Calculated properties

HSE predicts that a Mg–H defect pair (Mg_Si–H_i) in 4H-SiC (4H phase, +1 charge state, spin-1 state, on the Si k site, near-Cs symmetry) has a total net spin on carbon atoms of 1.85 electrons, a total net spin on hydrogen atoms of 0.00 electrons, a total net spin on magnesium atoms of 0.09 electrons and a total net spin on silicon atoms of 0.06 electrons.